DFT results

Cu4TeSe3 [Pmn21] | r²SCAN+rVV10 | G-modulus: 12 GPa | Young's modulus: 35 GPa
Mn3Ga2O8 [C2/m] | HSEsol | volume per atom: 11.0 Å³ per atom